First-principles data

Formula & Space group & Case & Theory & Remark & Result \\
\hline
delta-LiV₂O₅ & - & - & AM05 & - & density of states within about 0.4 eV of the Fermi level 0.261 states/eV per atom \\
NiAgIn₂ & P2/m & - & revTPSS & - & density of states within about 0.4 eV of the Fermi level 0.377 states/eV per atom \\
GaAl2Sb3 & P-3m1 & - & vdW-DF2 & - & density of states within about 0.4 eV of the Fermi level 0.605 states/eV per atom \\
NbW3S2Se6 & P3m1 & +2.4% biaxial strain in the (0001) plane & rev-vdW-DF2 & - & density of states within about 0.4 eV of the Fermi level 0.232 states/eV per atom; energy relative to the unstrained cell 15.15 meV/atom; mean in-plane stress, positive in tension 5.000 GPa \\
VCrMo4N6 & P3m1 & - & LDA & - & density of states within about 0.4 eV of the Fermi level 0.559 states/eV per atom \\
Ta₂Nb₂VMoN₆ & P-6 & uniaxially strained by +3% along [0001], zero transverse strain & PBEsol & - & density of states within about 0.4 eV of the Fermi level 0.368 states/eV per atom; energy relative to the unstrained cell 17.52 meV/atom; uniaxial stress, positive in tension 16.99 GPa \\
W₂MoTaS₈ & P-6m2 & - & rev-vdW-DF2 & doubtful & density of states within about 0.4 eV of the Fermi level 0.173 states/eV per atom \\
Nb₄V₂C₃N₃ & P3m1 & - & PBE & - & density of states within about 0.4 eV of the Fermi level 0.509 states/eV per atom \\
HfTi₃AlN₃ & P-6m2 & - & rVV10 & - & density of states within about 0.4 eV of the Fermi level 0.315 states/eV per atom \\
Ti₂TaNbCo₈ & R3m & uniaxially strained by +4.5% along [11-20], zero transverse strain & r2SCAN & - & density of states within about 0.4 eV of the Fermi level 1.378 states/eV per atom \\
AgCuAu₂Sn₂ & Cmcm & - & RPBE & - & density of states within about 0.4 eV of the Fermi level 0.351 states/eV per atom \\
Ti₂IrNiSi₂ & Pmn2₁ & - & LDA & - & density of states within about 0.4 eV of the Fermi level 0.654 states/eV per atom \\
Li₄RuCo₃O₈ & R-3m & - & LDA & - & density of states within about 0.4 eV of the Fermi level 0.404 states/eV per atom; spin polarisation near the Fermi level -22.61 %; largest spin moment on one atom 0.447 μB \\
Si₆C₅Ge & Cm & +1.5% shear, axes [100] and [010] & PBE & - & density of states within about 0.4 eV of the Fermi level 0.086 states/eV per atom; energy relative to the unstrained cell 0.857 meV/atom; shear stress 1.483 GPa \\
CoIrSi₄ & R-3m & - & PBE & - & density of states within about 0.4 eV of the Fermi level 0.348 states/eV per atom \\
Ti₃AlC₂ MAX phase & - & ε_[11-20] = +1%, uniaxial & PBE & - & density of states within about 0.4 eV of the Fermi level 0.323 states/eV per atom; energy relative to the unstrained cell 1.248 meV/atom; uniaxial stress, positive in tension 3.162 GPa \\